otherwise H-covered Si(001)-2×1, reaction H2O(g) → OH* + H* (dissociative adsorption; OH goes to the Si atom and H to the Ge atom) at the two atoms of one dimer (bare Si and bare Ge), 2.36 nm² cell
functional: transition-state theory on ωB97M-V//r²SCAN+rVV10 with a CCSD(T) cluster correction
remark: r2SCAN+rVV10 missed its lab check on barriers
log10(k/s⁻¹) from the adsorbed state at 800 °C: 10.8
log10(k/s⁻¹) from the adsorbed state at 1000 °C: 11.0

α-cristobalite SiO2(101) with 4.9 Q3 silanols (single Si-OH) per nm², reaction O-Hf(NEtMe)3* + H2O + H2O → O-Hf(NEtMe)2(OH)* + HNEtMe + H2O (co-reactant's ligand exchange; following O-H* + Hf(NEtMe)4 → O-Hf(NEtMe)3* + HNEtMe; the grafted Hf is bonded to one O and one OH of the surface), surface supercell of 1.63 nm²
functional: transition-state theory on RPBE//r²SCAN+rVV10
remark: r2SCAN+rVV10 missed its lab check on barriers; the products lie above the transition state
log10(k/s⁻¹) from the adsorbed state at 100 °C: 4.8
log10(k/s⁻¹) from the adsorbed state at 200 °C: 6.1
log10(k/s⁻¹) from the adsorbed state at 300 °C: 7.0
log10(k/s⁻¹) from the adsorbed state at 400 °C: 7.6

otherwise H-covered Ge(001)-2×1, reaction CH3* + H* → CH4(g) (recombinative desorption) at the two atoms of one dimer (Ge-CH3 and Ge-H), 2.56 nm² cell
functional: transition-state theory on r²SCAN+rVV10
remark: this method missed its lab check on barriers
log10 k (k in s⁻¹) at 300 °C: -6.9
log10 k (k in s⁻¹) at 400 °C: -3.8
log10 k (k in s⁻¹) at 500 °C: -1.5

H-covered Si(001)-2×1, strained by −1.5% in its plane, reaction H* + H* → H2(g) (recombinative desorption) at the two atoms of one dimer (Si-H and Si-H), 2.29 nm² cell
functional: transition-state theory on HSE06-D3(BJ)//r²SCAN+rVV10
remark: r2SCAN+rVV10 missed its lab check on barriers
log10 k (k in s⁻¹) at 400 °C: -6.0
log10 k (k in s⁻¹) at 600 °C: -1.5
log10 k (k in s⁻¹) at 800 °C: 1.3
log10 k (k in s⁻¹) at 1000 °C: 3.2